r2SCAN meta-GGA predicts that rock-salt InSb (Fm3̄m, No. 225) has an electronic DOS in a window of about ±0.4 eV centered on the Fermi energy of 0.572 states/eV per atom and an energy difference ΔE with respect to the wurtzite phase of 185.3 meV/atom.
SCAN predicts that Ru₂Sr₃O₇ (I4/mmm, No. 139) has an electronic DOS in a window of about ±0.4 eV centered on the Fermi energy of 0.232 states/eV per atom, a spin polarization near the Fermi level of -79.14 % and a maximum site-projected spin moment of 1.323 μ_B.